DFT results

Calculations on (cyclopentadienyl)tris(dimethylamido)hafnium adsorbed on surface-hydroxylated (-111)-oriented monoclinic HfO2 carrying 2.3 terminally bound and 2.3 bridged OH per nm² (1.31 nm² surface unit cell) with HSE06-D3(BJ)//r2SCAN+rVV10 (remark: not checked against measurements) yield an energy change on adsorption of the intact molecule (negative if bound) of -1.64 eV.